Computed values

r2SCAN run on LiCaBi (P-62m, No. 189) finished: electron effective mass m* = 0.24 m_e
r2SCAN run on ordered Hf0.5Ti0.5S3 (Pm, No. 6) finished: electron effective mass m* = 0.91 m_e